{"compound": "Tl2MnSnTe4 (thallium manganese tin telluride)", "space_group": "I-42m", "method": "r2SCAN+rVV10", "largest atomic moment [μB]": 4.39, "magnetisation [T]": 0.00, "lead of parallel spins over the best other order [meV per magnetic atom]": -17}
{"compound": "CsAgCu2Se2", "space_group": "C2/m", "system": "no spin", "method": "PBE", "volume [Å³ per atom]": 32.6}